Simulation summary

| Formula | System | Theory | Remark | Result |
|---|---|---|---|---|
| the gas-phase oxidative addition Ru(acac)2(CO) + CH3CH2I → Ru(C2H5)(acac)2I(CO) | acac: acetylacetonate | r2SCAN-D4//ωB97X-D3(BJ) | the same calculation in ωB97M-V missed its lab check on transition metals' reaction enthalpies; the path may end in a higher isomer of the product | enthalpy change of the reaction at 298 K 2.2 kJ/mol |
| the gas-phase oxidative addition Ru(cod)(CO)2 + SiH2Cl2 → Ru(SiH2Cl)(cod)Cl(CO)2 | cod: 1,5-cyclooctadiene | r2SCAN-D4//ωB97X-D3(BJ) | the same calculation in ωB97M-V missed its lab check on transition metals' reaction enthalpies | enthalpy change of the reaction at 298 K -88.8 kJ/mol |
| vapor-phase conversion of Ti(C2H5)F3 and Zn(C2H5)2 into Ti(C2H5)2F2 and Zn(C2H5)F by exchange of ligands | - | ωB97M-V//ωB97X-D3(BJ) | not checked against measurements | enthalpy change of the reaction at 298 K 89.3 kJ/mol; Gibbs free energy of reaction at 100 °C and 1 bar 90.5 kJ/mol; Gibbs free energy of reaction at 200 °C and 1 bar 90.6 kJ/mol; Gibbs free energy of reaction at 300 °C and 1 bar 90.6 kJ/mol; Gibbs free energy of reaction at 400 °C and 1 bar 90.6 kJ/mol |
| vapor-phase conversion of ScHBr2 and SiH4 into ScH2Br and SiH3Br by exchange of ligands | - | CCSD(T)//ωB97X-D3(BJ) | not checked against measurements | enthalpy change of the reaction at 298 K 151.3 kJ/mol |
| vapor-phase conversion of WOCl4 and Ga(CH3)3 into WO(CH3)Cl3 and Ga(CH3)2Cl by exchange of ligands | - | ωB97M-V//ωB97X-D3(BJ) | not checked against measurements | enthalpy change of the reaction at 298 K -53.7 kJ/mol; Gibbs free energy of reaction at 100 °C and 1 bar -58.1 kJ/mol; Gibbs free energy of reaction at 200 °C and 1 bar -59.7 kJ/mol; Gibbs free energy of reaction at 300 °C and 1 bar -61.3 kJ/mol; Gibbs free energy of reaction at 400 °C and 1 bar -62.9 kJ/mol |
| the gas-phase ligand exchange Si(CH2CH3)3(CH3) + Zn(C2H5)2 → Si(CH2CH3)4 + Zn(C2H5)(CH3) | - | ωB97M-V//ωB97X-D3(BJ) | not checked against measurements | enthalpy change of the reaction at 298 K -11.3 kJ/mol; Gibbs free energy of reaction at 100 °C and 1 bar -7.8 kJ/mol; Gibbs free energy of reaction at 200 °C and 1 bar -6.7 kJ/mol; Gibbs free energy of reaction at 300 °C and 1 bar -5.5 kJ/mol; Gibbs free energy of reaction at 400 °C and 1 bar -4.3 kJ/mol |
| insertion channel of the gas-phase SiF2 + ZrF4 reaction leading to Zr(SiF3)F3 | - | ωB97M-V//ωB97X-D3(BJ) | this method missed its lab check on transition metals' reaction enthalpies; a species has a lower isomer | enthalpy change of the reaction at 298 K -40.3 kJ/mol; Gibbs free energy of reaction at 100 °C and 1 bar 17.1 kJ/mol; Gibbs free energy of reaction at 200 °C and 1 bar 33.7 kJ/mol; Gibbs free energy of reaction at 300 °C and 1 bar 50.2 kJ/mol; Gibbs free energy of reaction at 400 °C and 1 bar 66.8 kJ/mol |
| vapor-phase conversion of SiH(CH3)3 and GeH4 into SiH2(CH3)2 and GeH3CH3 by exchange of ligands | - | r2SCAN-D4//ωB97X-D3(BJ) | not checked against measurements | enthalpy change of the reaction at 298 K 19.0 kJ/mol |
| gas-phase protolysis MoHCp(CO)3 + HCl → MoHCl(CO)3 + CpH | - | ωB97M-V//ωB97X-D3(BJ) | this method missed its lab check on transition metals' reaction enthalpies | enthalpy change of the reaction at 298 K 141.7 kJ/mol; Gibbs free energy of reaction at 100 °C and 1 bar 122.9 kJ/mol; Gibbs free energy of reaction at 200 °C and 1 bar 118.0 kJ/mol; Gibbs free energy of reaction at 300 °C and 1 bar 113.2 kJ/mol; Gibbs free energy of reaction at 400 °C and 1 bar 108.6 kJ/mol |
| the gas-phase oxidative addition Rh(C2H4)2(acac) + GeH4 → RhH(C2H4)2(GeH3)(acac) | acac: acetylacetonate | r2SCAN-D4//ωB97X-D3(BJ) | the same calculation in ωB97M-V missed its lab check on transition metals' reaction enthalpies; a species has a lower, rearranged form | enthalpy change of the reaction at 298 K -8.7 kJ/mol |
| the gas-phase oxidative addition Rh(CH2CHCH2)(CO)2 + SiHCl3 → RhH(CH2CHCH2)(SiCl3)(CO)2 | - | PBE0-D3(BJ)//ωB97X-D3(BJ) | the same calculation in ωB97M-V missed its lab check on transition metals' reaction enthalpies; a species has a lower, rearranged form | enthalpy change of the reaction at 298 K -45.5 kJ/mol |
| the gas-phase protolysis SiH2I2 + CH3CH(CH3)OH → SiH2IOCH(CH3)2 + HI | - | ωB97M-V//ωB97X-D3(BJ) | - | enthalpy change of the reaction at 298 K -32.5 kJ/mol; Gibbs free energy of reaction at 100 °C and 1 bar -23.3 kJ/mol; Gibbs free energy of reaction at 200 °C and 1 bar -20.3 kJ/mol; Gibbs free energy of reaction at 300 °C and 1 bar -17.3 kJ/mol; Gibbs free energy of reaction at 400 °C and 1 bar -14.3 kJ/mol |
| gas-phase protolysis Ir(cod)Cp + HCl → Ir(cod)Cl + CpH | cod: 1,5-cyclooctadiene | PW6B95-D3(BJ)//ωB97X-D3(BJ) | the same calculation in ωB97M-V missed its lab check on transition metals' reaction enthalpies | enthalpy change of the reaction at 298 K 100.5 kJ/mol |
| protolytic elimination of CH3CHCH2 from Ni(CH2CHCH2)2 + PH3 to form Ni(CH2CHCH2)(PH2) in the gas phase | - | r2SCAN-D4//ωB97X-D3(BJ) | the same calculation in ωB97M-V missed its lab check on transition metals' reaction enthalpies | enthalpy change of the reaction at 298 K 68.8 kJ/mol |
| the gas-phase protolysis Rh(EtCp)(cod) + N2H4 → Rh(NH2NH)(cod) + EtCpH | EtCpH: 1-ethylcyclopentadiene, cod: 1,5-cyclooctadiene | PBE0-D3(BJ)//ωB97X-D3(BJ) | the same calculation in ωB97M-V missed its lab check on transition metals' reaction enthalpies | enthalpy change of the reaction at 298 K 130.4 kJ/mol |
| the gas-phase protolysis Si(CH3)(OH)3 + H2O → Si(OH)4 + CH4 | - | r2SCAN-D4//ωB97X-D3(BJ) | - | enthalpy change of the reaction at 298 K -116.6 kJ/mol |
| vapor-phase conversion of IrH2F4 and AlH3 into IrH3F3 and AlH2F by exchange of ligands | - | CCSD(T)//ωB97X-D3(BJ) | not checked against measurements; a species has a lower, rearranged form; strong spin-orbit coupling is left out; a species is a high-lying quartet, not what would really form | enthalpy change of the reaction at 298 K -121.2 kJ/mol |
| gas-phase silylation reaction MoO2I2 + SiH2Cl2 → MoO2(SiHCl2)I + HI | - | PW6B95-D3(BJ)//ωB97X-D3(BJ) | not checked against measurements; a species has a lower, rearranged form | enthalpy change of the reaction at 298 K 117.3 kJ/mol |
| gas-phase reaction of the rhodium amidinate complex Rh(Me-amd)(CO)2 with atomic bromine to form Rh(CH3NC(CH3)NCH2)(CO)2 and HBr | Me-amd: N,N'-dimethylacetamidinate | PW6B95-D3(BJ)//ωB97X-D3(BJ) | the same calculation in ωB97M-V missed its lab check on transition metals' reaction enthalpies | enthalpy change of the reaction at 298 K -12.3 kJ/mol |
| gas-phase abstraction by NH2 from Cu(iPr-amd), giving Cu(CH3CH(CH3)NC(CH2)NCH(CH3)CH3) and NH3 | iPr-amd: N,N'-diisopropylacetamidinate | PBE0-D3(BJ)//ωB97X-D3(BJ) | the same calculation in ωB97M-V missed its lab check on transition metals' reaction enthalpies | enthalpy change of the reaction at 298 K -46.6 kJ/mol |
| gas-phase ligand exchange Ru(acac)2(CO)2 + BH3 → RuH(acac)(CO)2 + BH2OC(CH3)(CHC(CH3)(O)) | acac: acetylacetonate | r2SCAN-D4//ωB97X-D3(BJ) | not checked against measurements | enthalpy change of the reaction at 298 K -111.9 kJ/mol |
| protolytic elimination of HCl from BClI2 + HI to form BI3 in the gas phase | - | CCSD(T)//ωB97X-D3(BJ) | - | enthalpy change of the reaction at 298 K 17.3 kJ/mol |
| protolytic elimination of HF from RuO(OH)F3 + H2O to form RuO(OH)2F2 in the gas phase | - | r2SCAN-D4//ωB97X-D3(BJ) | the same calculation in ωB97M-V missed its lab check on transition metals' reaction enthalpies | enthalpy change of the reaction at 298 K -26.4 kJ/mol |
| gas-phase ligand exchange ZnCl2 + Al(N(CH3)2)3 → Zn(N(CH3)2)Cl + Al(N(CH3)2)2Cl | - | ωB97M-V//ωB97X-D3(BJ) | not checked against measurements | enthalpy change of the reaction at 298 K 33.3 kJ/mol; Gibbs free energy of reaction at 100 °C and 1 bar 19.0 kJ/mol; Gibbs free energy of reaction at 200 °C and 1 bar 15.4 kJ/mol; Gibbs free energy of reaction at 300 °C and 1 bar 11.8 kJ/mol; Gibbs free energy of reaction at 400 °C and 1 bar 8.4 kJ/mol |